Computed values

At the DFT (PBEsol) level, CoNi₃Pt₂(112̄0) [P3m1] (6.6-Å-thick slab) shows a specific surface energy of 2.35 J/m².
At the PET-OMAD-S (machine-learned potential) level, the (100) surface of YPdBi2 [P4/nmm] (9.2 Å film) shows a specific surface energy of 0.78 J/m².
At the HSE06 hybrid DFT level, GaRuScZr(110) [P4mm] (11.5-Å-thick slab) (remark: doubtful: it includes the strain energy of another functional's geometry) shows a specific surface energy of 1.86 J/m².
According to HISS, CdGeO₆Te(112̄0) [P312] (7.6-Å-thick slab) (remark: doubtful: it includes the strain energy of another functional's geometry) has a specific surface energy of 1.55 J/m².
At the r²SCAN+D3(BJ) level, the (110) surface of MgIr8 [I4/mmm] (11.5 Å film) shows a specific surface energy of 3.52 J/m².
At the DFT-LDA level, C₂NTi₃(010) [Immm] (4.3-Å-thick slab) (remark: doubtful: it includes the strain energy of another functional's geometry) shows a specific surface energy of 2.12 J/m².
At the PET-MAD-S 1.6 (machine-learned potential) level, ordered In₀.₈Ga₀.₂P₀.₄As₀.₆(100) [C2] (14.0-Å-thick slab) shows a specific surface energy of 0.96 J/m².
According to DFT (PBEsol), Co₃La₂Ru(101̄0) [P6₃/mmc] (8.9-Å-thick slab) has a specific surface energy of 1.26 J/m².
At the optB88-vdW level, MoP₄TaW₂(112̄0) [P6̄m2] (8.1-Å-thick slab) (remark: doubtful: it includes the strain energy of another functional's geometry) shows a specific surface energy of 2.61 J/m².
At the DFT (PBEsol) level, AgSeY₂(110) [Cmcm] (3.9-Å-thick slab) shows a specific surface energy of 1.20 J/m².
At the r2SCAN meta-GGA level, the (10-10) surface of Co2AlSi2 [P-3m1] (6.7 Å film) shows a specific surface energy of 2.45 J/m².
At the PET-OMat-S (machine-learned potential) level, Co₂Ni(001) [I4₁/amd] (5.2-Å-thick slab) shows a specific surface energy of 2.48 J/m².
At the DFT (PBEsol) level, Cr₃Mo₄(100) [I4/mmm] (6.0-Å-thick slab) shows a specific surface energy of 3.46 J/m².
At the r²SCAN+SOC level, InIr₂W(110) [P4/mmm] (8.1-Å-thick slab) shows a specific surface energy of 2.29 J/m².
According to PET-OMat-S (machine-learned potential), Ag₅Au₄(110) [I4/mmm] (18.3-Å-thick slab) has a specific surface energy of 0.79 J/m².
At the DFT (PBEsol) level, Al₃Cu₂Ni(101) [P4/mmm] (11.2-Å-thick slab) shows a specific surface energy of 1.74 J/m².
According to r2SCAN meta-GGA, the (100) surface of LaRu2SiAs [I4mm] (12.6 Å film) has a specific surface energy of 1.82 J/m².
According to PET-OMat-S (machine-learned potential), CoCrO₄(110) [Cmcm] (8.9-Å-thick slab) has a specific surface energy of 1.60 J/m².
According to DFT (PBEsol), ordered Zr₀.₅Ti₀.₅As(112̄0) [P6₃mc] (9.2-Å-thick slab) has a specific surface energy of 1.64 J/m².
According to DFT (PBEsol), Cd₂Th(101̄1) [P6/mmm] (10.6-Å-thick slab) has a specific surface energy of 1.07 J/m².
At the DFT (PBEsol) level, the (11-20) surface of Ga4AlN2P3 [R3m] (5.4 Å film) shows a specific surface energy of 0.77 J/m².
At the r²SCAN+rVV10 level, the (110) surface of ZrRuFeSn [F-43m] (8.9 Å film) (remark: doubtful: it includes the strain energy of another functional's geometry) shows a specific surface energy of 2.00 J/m².
At the HSE06 hybrid DFT level, BaGe₂NiSn(100) [I4mm] (4.6-Å-thick slab) (remark: doubtful: it includes the strain energy of another functional's geometry) shows a specific surface energy of 0.69 J/m².
At the DFT (PBEsol) level, the (101) surface of VMo4Si3 [I4/mcm] (10.7 Å film) shows a specific surface energy of 2.71 J/m².
At the PET-OMat-S (machine-learned potential) level, the (110) surface of NbRh2Al3 [P4/mmm] (4.2 Å film) shows a specific surface energy of 1.70 J/m².
According to DFT (PBEsol), MoNb₆(100) [C2/m] (15.3-Å-thick slab) has a specific surface energy of 2.58 J/m².
According to PET-MAD-S 1.6 (machine-learned potential), Ca₂Cu₃Ge(101̄0) [P6₃/mmc] (9.2-Å-thick slab) has a specific surface energy of 0.86 J/m².
At the r²SCAN+rVV10 level, Fe₄Ni(101̄1) [R3̄m] (6.3-Å-thick slab) shows a specific surface energy of 2.72 J/m².
At the DFT-LDA level, BaFMnP(100) [P4/nmm] (7.9-Å-thick slab) (remark: doubtful: it includes the strain energy of another functional's geometry) shows a specific surface energy of 0.62 J/m².
At the r²SCAN+D3(BJ) level, the (010) surface of Al5PAsSb3 [Imm2] (8.4 Å film) (remark: doubtful: it includes the strain energy of another functional's geometry) shows a specific surface energy of 0.83 J/m².
At the HISS level, S₂Sc₃(112̄0) [R3̄m] (7.1-Å-thick slab) (remark: doubtful: it includes the strain energy of another functional's geometry) shows a specific surface energy of 1.23 J/m².
At the HSE06 hybrid DFT level, RhRuZr₄(110) [P4/mmm] (9.3-Å-thick slab) (remark: doubtful: it includes the strain energy of another functional's geometry) shows a specific surface energy of 1.80 J/m².